DFT results

1. amorphous InGaZnO₄ cooled from the melt at 3 K/ps, In atom (bonded to 5 O; 2.69 Å from the defect) at interstitial H (charge +1; as a hydroxyl; nearest metals In at 2.5 Å, In at 2.7 Å, In at 2.7 Å, Zn at 2.7 Å and Ga at 2.7 Å): HSE06 on r2SCAN geometries (remark: such values missed their lab check, which had only other elements; a learned potential made the glass) C_Q (e²qQ/h) of ¹¹⁵In 390 MHz